DFT results

[PET-OMAD-S (machine-learned potential)] tin silicide (SnSi4) (space group Imm2, No. 44): ΔEf = 0.08 eV/atom
[SevenNet-0 (machine-learned potential)] Cr2Ru5Rh5 (space group P4mm), P4mm order with 62% unlike pairs: ΔEf = 0.07 eV/atom
[r2SCAN] Ti3MoAl2 intermetallic (space group P-3m1, No. 164): ΔEf = -0.43 eV/atom
[RPA@r2SCAN] calcium yttrium selenide (CaYSe2) (space group P4/mmm, No. 123) (remark: doubtful: it includes the strain energy of another functional's geometry): ΔEf = -2.09 eV/atom
[r2SCAN] SrRu2S6 (space group P-31m): ΔEf = -0.65 eV/atom
[WC] magnesium cadmium selenide (MgCd3Se4) (space group C2/m, No. 12) (remark: doubtful: it includes the strain energy of another functional's geometry): ΔEf = -0.71 eV/atom
[MACE-MPA-0 (machine-learned potential)] Cs2Ca2PAs (space group P4mm, No. 99): ΔEf = -0.83 eV/atom
[AM05] silver lithium indium telluride (AgLiIn2Te4) (space group P1, No. 1) (remark: doubtful: it includes the strain energy of another functional's geometry): ΔEf = -0.39 eV/atom